## Ba2Nd2Fe4O11 (Cmmm)
r2SCAN+U results
remark: 4f levels left out
calculated bandgap energy: 2.33 eV

## hafnium cobalt germanide (Hf₂CoGe₂) (No. 12), (101̄) surface, non-spin-polarized
r²SCAN results
surface energy: 1.87 J m⁻²

## Zr₂Ni₃Al₅ intermetallic (No. 160)
r²SCAN results
volumetric mass density: 5.59 g/cm³
E_compound − E_competing phases: 44 meV/atom
cohesive energy: 4.96 eV per atom
density of states at the Fermi energy: 0.44 per eV per atom

## cerium bismuth selenide (CeBi₃Se₆) (No. 11)
r2SCAN+rVV10 results
cell volume per atom: 27.6 Å^3/atom

## thallium magnesium aluminum nitride (TlMg₂₄Al₁₅N₃₂) (No. 1), non-spin-polarized
r2SCANh results
cell volume per atom: 10.9 Å^3/atom

## AlGeSe (No. 166)
vdW-DF-cx results
cell volume per atom: 24.2 Å^3/atom

## Sc₅Pb₃ intermetallic (No. 193), (101̄2) surface
PBEsol results
surface energy: 1.16 J m⁻²

## Be2SnGeAs4 (I-4), Fe on Sn's site
the study of a defect (r2SCAN, against HSE06's band edges) results
ΔHf of the defect at EF = E_VBM + Eg/2 in its most favorable growth limit: 0.86 eV
defect formation energy E_f (most stable site, EF at mid-gap, growth conditions favoring the defect): 0.86 eV

## MnRu3 (P63/mmc)
r²SCAN results
⟨γ⟩_Wulff: 2.67 J m⁻²
surface area fraction of the dominant form on the equilibrium crystal shape: 40 %
flatness of the equilibrium crystal habit: 1.03
elongation of the Wulff shape: 1
sphericity Ψ of the equilibrium particle shape: 0.96
E_f of a 5 nm nanoparticle: 0.255 eV per atom

## ZrGeTe₄ (No. 36), scheme: MBD-FI, parts: layers
HSE06 without dispersion (on r2SCAN+rVV10's structures) results
HSE06 interlayer binding energy without van der Waals correction: 1.2 meV/Å²

## TiV2C2 (Immm)
r2SCAN, quasi-harmonic to first order results
average linear CTE at 300 K (r2SCAN): 4.9 ppm/K
linear thermal expansivity α averaged from 300 K to 1000 K using the r2SCAN meta-GGA: 6.4 ppm/K
r2SCAN Grüneisen parameter γ at 300 K: 1.12
isochoric temperature derivative of pressure at 300 K from r2SCAN: 2.98 MPa/K

## Ag3BiTe4 (P2/m)
r2SCAN+rVV10 results
formation energy per atom: -0.06 eV per atom